Calculated properties

Task: estimate the r2SCAN+rVV10 result for the H-covered 4H-SiC(0001) face (H:Si = 1:1 in the top layer) after 1.0 H per nm² are replaced by Cl (surface area of 0.98 nm² per cell) (remark: from a provisional projection; on the hexagonally stacked one of this polytype's two terraces).
Answer: average Si-C back-bond ICOHP before surface modification (bonds that stay intact, surface Si that receives 1 added Cl) -7.02 eV and ICOHP_avg,after of retained Si–C back bonds for surface Si coordinated by 1 added Cl -7.22 eV